First-principles data

According to PBE, the (100) surface of LaFe2Si2 (I4/mmm) (8.1 Å film) (remark: doubtful) has a mean nearest-neighbour (NN) spacing of 2.415 angstrom, a film thickness measured between the outermost atomic centers of 6.253 angstrom and a minimum distance between any two atoms of 2.243 angstrom.

According to LDA, hexagonal TaNbC2(11-20) (P-6m2) (7.3 Å film) has a mean nearest-neighbour (NN) spacing of 2.057 angstrom, a film thickness measured between the outermost atomic centers of 5.915 angstrom and a minimum distance between any two atoms of 2.000 angstrom.

According to PBEsol, rhombohedral AgAl(11-20) (R-3m) (7.3 Å film) has a mean nearest-neighbour (NN) spacing of 2.717 angstrom, a film thickness measured between the outermost atomic centers of 5.775 angstrom and a minimum distance between any two atoms of 2.686 angstrom.

According to rev-vdW-DF2, a sheet of TiMoTe4 (C2/m) (1 layer) has a mean nearest-neighbour (NN) spacing of 2.747 angstrom, a thickness d from the bottommost to the topmost atom of 3.632 angstrom, a unit-cell edge length a of 3.577 angstrom and a b of 6.276 angstrom.

According to PBEsol, trigonal MgCdZnO3(11-20) (P3m1) (4.6 Å film) has a mean nearest-neighbour (NN) spacing of 1.928 angstrom, a film thickness measured between the outermost atomic centers of 3.645 angstrom and a minimum distance between any two atoms of 1.811 angstrom.

According to PBE, trigonal magnesium silicon nitride(11-20) (P3m1) (6.2 Å film) has a mean nearest-neighbour (NN) spacing of 1.769 angstrom, a film thickness measured between the outermost atomic centers of 5.204 angstrom and a minimum distance between any two atoms of 1.636 angstrom.

At the PBEsol level, a (10-10) film of ZrN (about 8 Å thick, with As for the outermost N) shows a mean nearest-neighbour (NN) spacing of 2.340 angstrom, a thickness d from the bottommost to the topmost atom of 8.897 angstrom and a dNN between a substituted site and the rest of the film of 2.761 angstrom.

According to PBE, trigonal Mg2PCl(11-20) (P3m1) (5.9 Å film) has a mean nearest-neighbour (NN) spacing of 2.481 angstrom, a film thickness measured between the outermost atomic centers of 4.916 angstrom and a minimum distance between any two atoms of 2.447 angstrom.

At the PBE level, ferroelectric orthorhombic zirconia(100) (10.6 Å film) shows a mean nearest-neighbour (NN) spacing of 2.024 angstrom, a film thickness measured between the outermost atomic centers of 10.27 angstrom and a minimum distance between any two atoms of 1.984 angstrom.

According to PBEsol, WC-type tungsten mononitride(11-20) (5.7 Å film) has a mean nearest-neighbour (NN) spacing of 2.090 angstrom, a film thickness measured between the outermost atomic centers of 4.096 angstrom and a minimum distance between any two atoms of 2.069 angstrom.

At the PBEsol level, the (110) surface of CsKSe (F-43m) (8.5 Å film) shows a mean nearest-neighbour (NN) spacing of 3.364 angstrom, a film thickness measured between the outermost atomic centers of 6.168 angstrom and a minimum distance between any two atoms of 3.270 angstrom.

At the PBE level, tetragonal NiCuAl2(110) (P4/mmm) (6.2 Å film) shows a mean nearest-neighbour (NN) spacing of 2.497 angstrom, a film thickness measured between the outermost atomic centers of 4.272 angstrom and a minimum distance between any two atoms of 2.415 angstrom.

According to PBEsol, the (010) facet of alumotantite (aluminum tantalate) (5.6 Å film) has a mean nearest-neighbour (NN) spacing of 1.802 angstrom, a film thickness measured between the outermost atomic centers of 4.395 angstrom and a minimum distance between any two atoms of 1.766 angstrom.

At the PBE level, rhombohedral AuAg3(11-20) (R-3m) (5.9 Å film) shows a mean nearest-neighbour (NN) spacing of 2.815 angstrom, a film thickness measured between the outermost atomic centers of 4.262 angstrom and a minimum distance between any two atoms of 2.775 angstrom.

According to r2SCAN, orthorhombic Ti2PtPdSi2(100) (Pmn2_1) (5.7 Å film) has a mean nearest-neighbour (NN) spacing of 2.453 angstrom, a film thickness measured between the outermost atomic centers of 4.014 angstrom and a minimum distance between any two atoms of 2.303 angstrom.

According to PBEsol, orthorhombic InGaAlP3(110) (C222_1) (5.3 Å film) has a mean nearest-neighbour (NN) spacing of 2.364 angstrom, a film thickness measured between the outermost atomic centers of 6.534 angstrom and a minimum distance between any two atoms of 2.204 angstrom.